Formula; Symmetry; Case; Functional; Remark; Result
YLuSc2O6; R3; -; DD-RSH-CAM; -; "calculated widest band gap in the vicinity of the Fermi level 7.705 eV; calculated occupied-unoccupied gap 7.705 eV"
Pt7Pd2; P-31m, #162; (0001)-oriented surface, film thickness 13.5 Å; MS-PBEl; -; WF 5.69 eV
Sr2HgGe; Fm-3m; (110) surface, 10.9 Å film; HSE06 hybrid DFT; -; VBM depth below vacuum 2.94 eV
2H-niobium disulphide; -; -; r2SCAN+rVV10; -; electronic DOS in a window of about ±0.4 eV centered on the Fermi energy 0.691 states/eV per atom
HfNi6Sn; P4/mmm, #123; neutral Sn antisite on the Hf site, simulation box of 32 atoms; DFT (PBEsol); -; electronic DOS in a window of about ±0.4 eV centered on the Fermi energy 0.631 states/eV per atom
Ag3CuAl2; P3m1, #156; substitutional Zn impurity at the Al site (site 2 of 2), sublattice concentration 1/8; DFT (PBEsol); -; substitution energy E_sub -0.06 eV
Hf2CrSi2; P4/mbm, #127; (100)-oriented surface, film thickness 6.4 Å; HSE06 hybrid DFT; -; magnetic moment per atom 0.66 μ_B/atom
delafossite PdCoO2; -; -; DFT (PBEsol); -; electronic DOS in a window of about ±0.2 eV centered on the Fermi energy 0.169 states/eV per atom
LuAg4; I4/m, #87; (110)-oriented surface, film thickness 9.4 Å; r2SCAN+SOC; doubtful: it includes the strain energy of another functional's geometry; surface energy 1.25 J/m^2
Fr2AlSb2; C2/c, #15; substitutional Cd impurity at the Al site, sublattice concentration 1/6; mBEEF; doubtful: the average over energy may be far from the value at the Fermi level itself, and can even change the other way; electronic DOS in a window of about ±0.4 eV centered on the Fermi energy 0.828 states/eV per atom
Hf3Ge2; P4/mbm, #127; -; DFT (PBEsol); -; volume 18.3 A^3/atom
Co4CuGa5; P4/mmm, #123; (110)-oriented surface, film thickness 4.0 Å; r2SCAN meta-GGA; -; WF 4.54 eV
Au2Ni3Sn2; R-3m; (0001) surface, 13.5 Å film; HSE12s; doubtful; WF 4.65 eV
ScMoO2; R-3m, #166; -; DFT (PBEsol); -; "single-crystal elastic constant C13 152.2 GPa; single-crystal elastic constant C33 498.4 GPa; single-crystal elastic constant C44 109.2 GPa; Poisson's ratio ν_H in the Hill approximation 0.307; v_L (polycrystal) 7.306 km/s; polycrystalline transverse sound velocity 3.852 km/s"
Sr2TiPbO6; P21/c; neutral O vacancy (site 1 of 3), 40-atom cell, from the pure elements; r2SCAN meta-GGA; -; defect formation energy 2.45 eV
RhAsTe; -; thin film exposing the (001) face, ~12 Å thick, outermost As replaced by Sb; HSE06 hybrid DFT; -; calculated minimum direct energy gap 0.682 eV
La4Pt3Ag; Pmm2, #25; substitutional Mg impurity at the Ag site, sublattice concentration 1/4; r2SCAN meta-GGA; -; "a-axis length 4.018 angstrom; unit-cell parameter b 4.675 angstrom; lattice constant c 11.20 angstrom; mean dopant–neighbour distance over the 9 closest atoms 3.165 angstrom; lattice volume change on a per-atom basis 0.784 %"
LiBeAs; P6_3mc, #186; -; r2SCAN meta-GGA; -; hole eff. mass (directional harmonic avg.) 0.231 m₀
La2Pd5P2; P4/mmm, #123; substitutional S impurity at the P site, sublattice concentration 1/8; r2SCAN meta-GGA; -; electronic DOS in a window of about ±0.4 eV centered on the Fermi energy 0.315 states/eV per atom
ZnInF6; R-3, #148; (11-20)-oriented surface, film thickness 7.9 Å; r2SCAN+rVV10+SOC; -; WF 10.23 eV
ordered In0.5Ga0.5Se0.5Te0.5; -; substitutional Mg impurity at the In site in a sheet, sublattice concentration 1/9; DFT (PBEsol); doubtful; WF 5.00 eV
Hf6Al2N; Fm-3m, #225; -; DFT (PBEsol); -; volume 18.2 A^3/atom
Cu9Co2Sb; P-3m1; -; TM; not the ground state; "spin polarization near E_F -34.52 %; max. atomic spin moment m_s 1.750 Bohr magnetons"
K2TaSnO6; Fm-3m, #225; substitutional Ge impurity at the Sn site, sublattice concentration 1/4; HSE06 hybrid DFT; -; substitution energy E_sub 0.68 eV